First-principles data

Ge6SSe4Te (space group P3m1), neutral S-on-Se antisite (site 4 of 4), 36-atom cell, from the pure elements | HSE06 | formation energy 0.11 eV
Zn$_{8}$Mg$_{3}$Ca (space group Cm), neutral $\mathrm{V_{Mg}}$ (next to 4 Mg and 12 Zn), 36-atom supercell, elemental reference states | GGA-PBEsol | formation energy 1.10 eV
AuRbS$_{2}$O$_{8}$ (space group P-1), neutral $\mathrm{H_{i}}$, 36-atom supercell, elemental reference states | MACE-MPA-0 (machine-learned potential) | formation energy -0.86 eV
ZrP2O6F2 (space group P-3), neutral F interstitial, 33-atom cell, from the pure elements | LDA (remark: doubtful: it includes the strain energy of another functional's geometry) | formation energy -0.49 eV
InNaSb (space group P1), neutral $\mathrm{V_{In}}$ (9-fold site), 36-atom supercell, elemental reference states | HSE06 (remark: doubtful: it includes the strain energy of another functional's geometry) | formation energy 1.39 eV
MoWSe$_{2}$Te$_{2}$ (space group Pmm2), neutral $\mathrm{V_{Mo}}$ (next to 4 Se and 2 Te), 24-atom supercell, elemental reference states | LDA (remark: doubtful: it includes the strain energy of another functional's geometry) | formation energy 4.49 eV
Ti$_{3}$Ge$_{2}$ (space group P4/mbm), neutral $\mathrm{Ge_{Ti}}$ (4-fold site), germanium-rich, 30 atoms/cell | r²SCAN | formation energy 0.85 eV
Y$_{6}$As$_{3}$TeS$_{2}$ (space group C2/m), neutral $\mathrm{Te_{As}}$ (site 1 of 2), 36-atom supercell, elemental reference states | r²SCAN | formation energy 1.27 eV